First-principles data

| Crystal | Symmetry | Theory | Dimensionless Fröhlich electron–phonon coupling for the carrier type with the stronger coupling |
|---|---|---|---|
| CsRbH2 | Fm-3m | PBEsol's bands and phonons, by Fröhlich's formula | 1.8 |
| Rb3BrCl2 | P4/mmm | PBEsol's bands and phonons, by Fröhlich's formula | 10.8 |